Q: What does r²SCAN+SOC give for orthorhombic La2CdSi (space group Pmmm, orthorhombic)?
A: The density of states within about 0.2 eV of the Fermi energy is 0.717 states/eV per atom.